- LuPb2 (I4/mmm), (100) surface, 9.6 Å film: hybrid DFT (HSE06) computed band gap 0.00 eV
- triclinic Ti4Ru2Ir (P-1): hybrid DFT (HSE06) computed band gap 0.00 eV
- monoclinic Pd6Au5Ag(001) (P2/m), 6.9 Å slab: hybrid DFT (HSE06) computed band gap 0.00 eV
- tetragonal beryllium diphosphide(001) (P4_12_12), 12.7 Å slab: hybrid DFT (HSE06) computed band gap 2.13 eV